Calculated properties

Compound  Case  Functional  Remark  Core-level O 1s binding energy (from the vacuum level of the adsorbate-free surface, calibrated to one measured line) [eV]  Core-level O 1s binding-energy shift (relative to the substrate's own line) [eV]  Initial-state part of the O 1s shift (relative to the substrate's own line) [eV]  Final-state (screening) part of the O 1s shift (relative to the substrate's own line) [eV]
amorphous SiO2 with 4.1 OH per nm²  O atom (in C6H15O3Si; bonded to C and Si; accepting an H bond from O) of the adsorbed product of the step O-H* + Si(OEt)4 → O-Si(OEt)3* + EtOH, coverage 0.69 per nm²  r2SCAN ΔSCF on r2SCAN+rVV10 geometries  its lab check passed, but had no case like this; one small patch, and a learned potential made the glass; the surface is metastable, as it has a lower form; the product may have lower forms  538.16  -0.05  -0.03  -0.02